Computed values

At the rev-vdW-DF2 level, the reaction SiF* + H* → HF* + Si* on Si-terminated hexagonal MoSi2(10-11) (remark: not checked against measurements) shows a reaction energy relative to isolated adsorbed species, without coadsorbate interactions of 1.53 eV.

At the optB88-vdW//rev-vdW-DF2 level, the reaction Rh(C2H4)2(acac)* + H* → Rh(C2H4)2* + Hacac* on Rh(111) (Hacac: acetylacetone (enol), acac: acetylacetonate) (remark: this method puts whole depositions too far uphill) shows a reaction energy relative to isolated adsorbed species, without coadsorbate interactions of 0.18 eV.

According to optB88-vdW//rev-vdW-DF2, the reaction MoBr* + H* → Mo* + HBr* on Mo(111) (remark: this method puts whole depositions too far uphill) has a reaction energy relative to isolated adsorbed species, without coadsorbate interactions of 2.53 eV.

According to rev-vdW-DF2, CH₃NCH* → CH₂NCH* + H* on Ru/Si-terminated RuSi(110) with the CsCl structure (remark: not checked against measurements) has a reaction energy relative to isolated adsorbed species, without coadsorbate interactions of 0.70 eV.

According to optB88-vdW//r²SCAN+rVV10, the reaction O-H* + CoCp(CO)2 → O-Co(CO)2* + CpH (CoCp(CO)2 = dicarbonyl(cyclopentadienyl)cobalt) on amorphous Al₂O₃ with 7.2 OH/nm² (surface cell area 1.11 nm²) (remark: not checked against measurements; one patch of a glass that a learned potential made; the slab has a lower form) has an adsorbed-product state energy with respect to the isolated reactants of -0.43 eV, a reaction energy to the fully separated products, referenced to the separated reactants of 0.05 eV and an E_des of the gaseous product of 0.47 eV.

According to rev-vdW-DF2, the reaction Co(acac)* → Co* + acac* on Si-terminated CoSi2(111) (acac: acetylacetonate) (remark: this method puts whole depositions too far uphill) has a reaction energy relative to isolated adsorbed species, without coadsorbate interactions of -0.04 eV.

At the r²SCAN+rVV10 level, the etch step *GaCl + HCl(g) → *GaCl-Cl + H (on 1 N) (HCl splitting its H-Cl bond; once the site has reacted with 1 HCl) on pristine GaN(101̄0) (cell area 0.99 nm²) (remark: not checked against measurements; other bonds change too) shows a product energy relative to the separated reactants of -2.63 eV.

According to r²SCAN+rVV10, the reaction O-H* + Ru(tmm)(CO)3 → O-Ru(CO)3(tmm·H)* (Ru(tmm)(CO)3 = tricarbonyl(trimethylenemethane)ruthenium) at a full inhibitor layer of butylphosphonic acid (bound by BuPO3H2 + OH* → PC4H10O3* + H2O; 4.5 per nm²), less one molecule per cell, on hydroxylated m-ZrO₂(1̄11) with 4.5 × 10¹⁴ bridging OH/cm² (surface cell area 1.33 nm²) (remark: not checked against measurements; the reference layer relaxed to a lower form) has an adsorbed-product state energy with respect to the isolated reactants of 1.77 eV.

At the RPBE//rev-vdW-DF2 level, the reaction Ru(C2H5)Cp(CO)2* + H* → Ru(C2H5)(CO)2* + CpH* on Ru(0001) (remark: this method puts whole depositions too far uphill) shows a reaction energy relative to isolated adsorbed species, without coadsorbate interactions of -0.70 eV.

According to optB88-vdW//rev-vdW-DF2, the reaction Al(EtCp)Cl2* → Al(EtCp)Cl* + Cl* on Al-terminated RuAl(100) (remark: this method puts whole depositions too far uphill) has a reaction energy relative to isolated adsorbed species, without coadsorbate interactions of 0.36 eV.

According to RPBE//rev-vdW-DF2, SiCH₃* → CH₃* + Si* on the Al-terminated θ-CuAl₂(001) surface (remark: not checked against measurements) has a reaction energy relative to isolated adsorbed species, without coadsorbate interactions of -0.10 eV.

According to optB88-vdW//rev-vdW-DF2, PtI(ad) → Pt(ad) + I(ad) on PtSi(011) (Si termination, b < a < c) (remark: this method puts whole depositions too far uphill) has a reaction energy relative to isolated adsorbed species, without coadsorbate interactions of 0.15 eV.

At the RPBE//rev-vdW-DF2 level, the surface reaction ZnF₂_ads → ZnF_ads + F_ads on single-crystal W(110) (remark: this method puts whole depositions too far uphill; an adsorbate has partly split) shows a reaction energy relative to isolated adsorbed species, without coadsorbate interactions of -0.20 eV.

At the RPBE//rev-vdW-DF2 level, the reaction Al(CH3)3Cl* → Al(CH3)3* + Cl* on Al/Rh-terminated RhAl(110) (remark: this method puts whole depositions too far uphill; a pose with a barely broken bond is lower) shows a reaction energy relative to isolated adsorbed species, without coadsorbate interactions of -0.56 eV.

At the RPBE//rev-vdW-DF2 level, the reaction cyclo[CCCHCHCH]* → CCHCHCHC* on Al-terminated γ-TiAl(110) (remark: not checked against measurements) shows a reaction energy relative to isolated adsorbed species, without coadsorbate interactions of -0.40 eV.

According to r²SCAN+rVV10//rev-vdW-DF2, the reaction TiCpNCl* → TiCpCl* + N* on N/Ti-terminated TiN(100) (remark: this method puts whole depositions too far uphill) has a reaction energy relative to isolated adsorbed species, without coadsorbate interactions of 2.51 eV.